[HSE06 on r2SCAN geometries] Si (silicon) in Fd-3m, Ga_i at the core of the undissociated 60° dislocation, Burgers vector 1/2⟨110⟩, line along ⟨110⟩, glide plane (111), core structure: glide set, with a 5/7 ring and its core atoms paired along the line, one defect per 15.4 Å of line (remark: not checked against measurements): most stable charge state at the dislocation core with the Fermi level at mid-gap = 1 e, most stable charge state in the bulk with the Fermi level at mid-gap = 1 e